crystal  case  method  remark  result
(431) twin boundary in θ-CuAl2  -  LAK + Landauer transport  the same calculation in r2SCAN missed its lab check on pure metals' clean boundaries; may include another fault beside the boundary  Sharvin-corrected specific resistance 1.36 fΩ m²; mean electron reflection probability 55.2 %; Landauer conductance divided by cross-sectional area 0.4056 ×10¹⁵ S/m²
Σ29 (730)[001] symmetric tilt grain boundary in fcc Cu  -  LAK + Landauer transport  the same calculation in r2SCAN missed its lab check  Sharvin-corrected specific resistance 0.154 fΩ m²; mean electron reflection probability 15.0 %; Landauer conductance divided by cross-sectional area 0.9768 ×10¹⁵ S/m²
the Σ17 (410)[001] symmetric tilt grain boundary in CsCl-type RuAl  -  PBEsol + Landauer transport  the same calculation in r2SCAN missed its lab check on pure metals' clean boundaries; a lower structure may exist  Sharvin-corrected specific resistance 1.01 fΩ m²; mean electron reflection probability 56.7 %; Landauer conductance divided by cross-sectional area 0.5625 ×10¹⁵ S/m²
Σ43 (335)[1-10] symmetric tilt grain boundary in bcc Mo  -  PBEsol + Landauer transport  the same calculation in r2SCAN missed its lab check  Sharvin-corrected specific resistance 0.664 fΩ m²; mean electron reflection probability 45.2 %; Landauer conductance divided by cross-sectional area 0.6805 ×10¹⁵ S/m²
hcp Ru(0001) / D022 Al3Nb(112) junction  listed from the bottom up, matched at 13:3 surface cells, strained by up to 2%, each crystal's close-packed rows turned from the last one's by 21°  PBEsol + Landauer transport  the same calculation in r2SCAN missed its lab check on sharp joins of pure metals; an idealized interface; sensitive to the cell, as the crystal has few channels  Sharvin-corrected specific resistance 7.77 fΩ m²; ⟨R⟩ for electrons impinging from the bottom Ru lead 95.4 %; mean electron reflection probability for incidence from the upper Al₃Nb 24.9 %; Landauer conductance divided by cross-sectional area 0.07739 ×10¹⁵ S/m²
Σ9 (114)[1-10] symmetric tilt grain boundary in bcc W  -  PBEsol+SOC + Landauer transport  the same calculation in r2SCAN missed its lab check  Sharvin-corrected specific resistance 1.60 fΩ m²; mean electron reflection probability 56.4 %; Landauer conductance divided by cross-sectional area 0.3527 ×10¹⁵ S/m²
Σ13 CSL boundary in fcc Rh (symmetric tilt, (431) plane, [-111] axis)  -  PBEsol + Landauer transport  the same calculation in r2SCAN missed its lab check  Sharvin-corrected specific resistance 0.421 fΩ m²; mean electron reflection probability 49.2 %; Landauer conductance divided by cross-sectional area 1.168 ×10¹⁵ S/m²
the fcc Ir(111) / about 5 Å of melt-quenched TiN / fcc Ir(111) junction  the lowest in energy of 3 small samples, listed from the bottom up, close-packed rows parallel, the two leads aligned  PBEsol+SOC + Landauer transport  the same calculation in r2SCAN missed its lab check on sharp joins of pure metals; a learned potential made the glass; the film has reacted with the leads  Sharvin-corrected specific resistance 3.01 fΩ m²; mean electron reflection probability 84.5 %; Landauer conductance divided by cross-sectional area 0.2810 ×10¹⁵ S/m²